First-principles data

crystal & case & functional & remark & interfacial Sc–W contact density (Sc in the film, W in the electrode) [per nm²] & closest Sc(film)···W(electrode) contact [angstrom] & average Sc–W contact length (Sc in the film, W in the electrode) [angstrom] \\
\hline
Al(111)/Al0.67Sc0.33N(0001)/W(110) capacitor, listed top to bottom, with wurtzite Al0.67Sc0.33N, short-circuited & 8 cation planes thick, ordered alloy with zigzag chains of the rarer cation, bcc W and fcc Al strained to fit the film, abrupt single-domain model, polarized away from the top interface, at the interface that the polarization points toward & r2SCAN+rVV10 & not checked against measurements; an electrode reconstructed & 16.9 & 2.78 & 3.48 \\